HSE06, on the structure from r2SCAN+rVV10, of the electrons alone, at long wavelengths gives IrAsS [Pca2$_1$] a birefringence in HSE06 of 0.030 and a refractive index in HSE06 of 3.521.

HSE06 predicts that TiPb$_2$PoO$_6$ [R3m] has a volume of 15 Å³/atom.